Computed values

Calculations on monoclinic Au4Pd3Zr2 in C2/m, #12 with r2SCAN (remark: metallic, and in good metals electrons carry most of the heat) yield a bulk modulus divided by modulus of rigidity of 3.20, a speed of longitudinal sound waves of 4.16 km s⁻¹, a S-wave velocity V_S of 1.95 km s⁻¹, a mean sound velocity v_m of 2.20 km s⁻¹, a characteristic Debye temperature Θ of 254 K and a lower limit of lattice thermal conductivity of 0.67 W m-1 K-1.
Calculations on In2Al in C2/c with r2SCAN (remark: metallic, and in good metals electrons carry most of the heat) yield a bulk modulus divided by modulus of rigidity of 5.69, a speed of longitudinal sound waves of 3.19 km s⁻¹, a S-wave velocity V_S of 1.20 km s⁻¹, a mean sound velocity v_m of 1.37 km s⁻¹, a characteristic Debye temperature Θ of 142 K and a lower limit of lattice thermal conductivity of 0.38 W m-1 K-1.
With r2SCAN+rVV10, we obtain for SrCaZnSbAs in Cmc21 a bulk modulus divided by modulus of rigidity of 1.74, a speed of longitudinal sound waves of 4.17 km s⁻¹, a S-wave velocity V_S of 2.38 km s⁻¹, a mean sound velocity v_m of 2.64 km s⁻¹, a characteristic Debye temperature Θ of 260 K and a lower limit of lattice thermal conductivity of 0.54 W m-1 K-1.
With r2SCAN, we obtain for orthorhombic AlGaO3 in Pna2_1, #33 a bulk modulus divided by modulus of rigidity of 2.14, a speed of longitudinal sound waves of 8.23 km s⁻¹, a S-wave velocity V_S of 4.42 km s⁻¹, a mean sound velocity v_m of 4.93 km s⁻¹, a characteristic Debye temperature Θ of 692 K and a lower limit of lattice thermal conductivity of 2.1 W m-1 K-1.